Computed values

HSE06 with spin–orbit coupling gives electron carriers in lanthanum silver selenide LaAg<sub>3</sub>Se<sub>3</sub> [R-3] a Seebeck coefficient at 600 K and a carrier concentration of 1e+18 cm⁻³ of -379 uV/K, a Seebeck coefficient at 600 K and a carrier concentration of 1e+19 cm⁻³ of -192 uV/K and a Seebeck coefficient at 600 K and a carrier concentration of 1e+20 cm⁻³ of -62 uV/K.
HSE06 with spin–orbit coupling predicts that electron carriers in ordered Cd<sub>0.5</sub>Zn<sub>0.5</sub>O [Pna2<sub>1</sub>] has a Seebeck coefficient at 600 K and a carrier concentration of 1e+18 cm⁻³ of -382 uV/K, a Seebeck coefficient at 600 K and a carrier concentration of 1e+19 cm⁻³ of -195 uV/K and a Seebeck coefficient at 600 K and a carrier concentration of 1e+20 cm⁻³ of -63 uV/K.
r²SCAN with spin–orbit coupling gives electron carriers in CdGeN<sub>2</sub> (cadmium germanium nitride) [I-42d] a Seebeck coefficient at 600 K and a carrier concentration of 1e+18 cm⁻³ of -340 uV/K, a Seebeck coefficient at 600 K and a carrier concentration of 1e+19 cm⁻³ of -160 uV/K and a Seebeck coefficient at 600 K and a carrier concentration of 1e+20 cm⁻³ of -51 uV/K.
r²SCAN with spin–orbit coupling predicts that holes in Cs<sub>2</sub>PoBr<sub>6</sub> [Fm-3m] has a Seebeck coefficient at 600 K and a carrier concentration of 1e+18 cm⁻³ of 748 uV/K, a Seebeck coefficient at 600 K and a carrier concentration of 1e+19 cm⁻³ of 550 uV/K, a Seebeck coefficient at 600 K and a carrier concentration of 1e+20 cm⁻³ of 351 uV/K and a Seebeck coefficient at 600 K and a carrier concentration of 1e+21 cm⁻³ of 147 uV/K.
r²SCAN with spin–orbit coupling gives holes in SrSi<sub>6</sub>N<sub>8</sub> [Imm2] a Seebeck coefficient at 600 K and a carrier concentration of 1e+18 cm⁻³ of 761 uV/K, a Seebeck coefficient at 600 K and a carrier concentration of 1e+19 cm⁻³ of 563 uV/K, a Seebeck coefficient at 600 K and a carrier concentration of 1e+20 cm⁻³ of 365 uV/K and a Seebeck coefficient at 600 K and a carrier concentration of 1e+21 cm⁻³ of 171 uV/K.
HSE06 with spin–orbit coupling predicts that electron carriers in Ba-Sn compound Ba<sub>3</sub>Sn<sub>2</sub> [P4<sub>3</sub>2<sub>1</sub>2] has a Seebeck coefficient at 600 K and a carrier concentration of 1e+18 cm⁻³ of -555 uV/K, a Seebeck coefficient at 600 K and a carrier concentration of 1e+19 cm⁻³ of -458 uV/K, a Seebeck coefficient at 600 K and a carrier concentration of 1e+20 cm⁻³ of -264 uV/K and a Seebeck coefficient at 600 K and a carrier concentration of 1e+21 cm⁻³ of -89 uV/K.
HSE06 with spin–orbit coupling gives electrons in MgC2 [P42/mnm] a Seebeck coefficient at 600 K and a carrier concentration of 1e+18 cm⁻³ of -492 uV/K, a Seebeck coefficient at 600 K and a carrier concentration of 1e+19 cm⁻³ of -296 uV/K and a Seebeck coefficient at 600 K and a carrier concentration of 1e+20 cm⁻³ of -122 uV/K.
r²SCAN with spin–orbit coupling gives electrons in Sb4Se3S3 [P21/m] (remark: The undoped crystal's own electrons and holes change the coefficient by 10 μV/K or more up to 10¹⁸ per cm³ at 900 K, and the second set's often at heavier doping and lower temperature too. Those values hang on the gap, and on giving electrons and holes the same relaxation time. r2SCAN usually makes a gap too narrow. HSE06 gives these bands a gap of 1.47 eV) a Seebeck coefficient at 600 K and a carrier concentration of 1e+18 cm⁻³ of -560 uV/K, a Seebeck coefficient at 600 K and a carrier concentration of 1e+19 cm⁻³ of -362 uV/K, a Seebeck coefficient at 600 K and a carrier concentration of 1e+20 cm⁻³ of -170 uV/K and a Seebeck coefficient at 600 K and a carrier concentration of 1e+21 cm⁻³ of -49 uV/K.
r²SCAN with spin–orbit coupling predicts that holes in BaAu<sub>2</sub>SiS<sub>4</sub> [I222] has a Seebeck coefficient at 600 K and a carrier concentration of 1e+18 cm⁻³ of 512 uV/K, a Seebeck coefficient at 600 K and a carrier concentration of 1e+19 cm⁻³ of 316 uV/K, a Seebeck coefficient at 600 K and a carrier concentration of 1e+20 cm⁻³ of 136 uV/K and a Seebeck coefficient at 600 K and a carrier concentration of 1e+21 cm⁻³ of 33 uV/K.
HSE06 with spin–orbit coupling gives electron carriers in Cu<sub>2</sub>ZnSnSe<sub>3</sub>S [Cm] a Seebeck coefficient at 600 K and a carrier concentration of 1e+18 cm⁻³ of -316 uV/K, a Seebeck coefficient at 600 K and a carrier concentration of 1e+19 cm⁻³ of -148 uV/K and a Seebeck coefficient at 600 K and a carrier concentration of 1e+20 cm⁻³ of -89 uV/K.
r²SCAN with spin–orbit coupling predicts that electron carriers in NH<sub>4</sub>LiPO<sub>3</sub>F (lithium ammonium monofluorophosphate) [P2<sub>1</sub>/c] has a Seebeck coefficient at 600 K and a carrier concentration of 1e+18 cm⁻³ of -502 uV/K, a Seebeck coefficient at 600 K and a carrier concentration of 1e+19 cm⁻³ of -306 uV/K and a Seebeck coefficient at 600 K and a carrier concentration of 1e+20 cm⁻³ of -131 uV/K.
HSE06 with spin–orbit coupling gives holes in TlH<sub>2</sub>PO<sub>3</sub> (thallium dihydrogen phosphite) [Pna2<sub>1</sub>] a Seebeck coefficient at 600 K and a carrier concentration of 1e+18 cm⁻³ of 718 uV/K, a Seebeck coefficient at 600 K and a carrier concentration of 1e+19 cm⁻³ of 520 uV/K, a Seebeck coefficient at 600 K and a carrier concentration of 1e+20 cm⁻³ of 321 uV/K and a Seebeck coefficient at 600 K and a carrier concentration of 1e+21 cm⁻³ of 126 uV/K.